First-principles data

H2MnOCl2 in Pnma, (100) surface, 13.3 Å film | N12 | largest spin moment on one atom: 4.440 μB
Ag₂Cu₃ intermetallic in P4₂/m, #84, neutral Ag monovacancy (V_Ag), 30-atom supercell | r2SCAN | mean outward shift of the defect site's first shell of neighbours: -0.068 Å | largest shift of a host atom: 0.123 Å
Hf₂Zr₅C₇ (hafnium zirconium carbide) in R-3m, #166, neutral Zr monovacancy (V_Zr) (site 3 of 3), 42-atom simulation cell, with respect to the elemental phases | PET-OMat-S (machine-learned potential) | formation energy: 8.92 eV
TlAsTe₂ in R3m, #160, neutral As-on-Te antisite (As_Te) (site 2 of 2), 28-atom simulation cell, with respect to the elemental phases | r2SCAN | formation energy: 0.73 eV
LaZr₂Ga₂ intermetallic in I4/mmm, #139 | r²SCAN+SOC | density of states within about 0.2 eV of the Fermi level: 1.188 states/eV per atom
Nb₂Se (niobium selenide) in P4/nmm, #129, two-dimensional structure, thickness of 3 layers | r2SCAN | calculated band gap: 0.00 eV
SrAg2Zn in R-3m | r2SCAN | lattice constant a: 4.565 Å | lattice constant c: 16.12 Å | density: 6.312 g/cm³ | mean distance to the nearest neighbour: 2.824 Å | shortest distance between two atoms: 2.690 Å
La₂PdSi₃ (lanthanum palladium silicide) in P6/mmm, #191, neutral Pd monovacancy (V_Pd), 24-atom supercell | HSE06 | density of states within about 0.4 eV of the Fermi level: 0.380 states/eV per atom